Calculated properties

- sulfur substituting for aluminum at the Σ7 (321)[-111] symmetric tilt grain boundary in CsCl-type RuAl, most open Al substitutional site, solute coverage 1/1.00 nm⁻²: DFT (r2SCAN) (remark: not checked against measurements) energy change on moving the solute from a substitutional site in bulk RuAl to the segregation site -0.15 eV